CaCoO3 (space group C2/c)
functional: hybrid DFT (HSE06)
largest magnitude of the magnetisation integrated over one Co-centred atomic sphere: 2.40 μB
largest magnitude of the magnetisation integrated over one O-centred atomic sphere: 0.15 μB

monoclinic Ba2LaNpO6 (space group P21/c)
functional: DFT (r2SCAN)
cell volume per atom: 17.5 Å^3/atom

monoclinic ZnPaCl6 (space group C2/m)
functional: r2SCAN+rVV10
cell volume per atom: 26.1 Å^3/atom

TiTaMo (space group Cmcm)
functional: DFT (r2SCAN)
imaginary part of the interband dielectric function at 0.5 eV: 87
imaginary part of the interband dielectric function at 0.75 eV: 61
imaginary part of the interband dielectric function at 1 eV: 50
imaginary part of the interband dielectric function at 1.25 eV: 30
imaginary part of the interband dielectric function at 1.5 eV: 30
imaginary part of the interband dielectric function at 2 eV: 22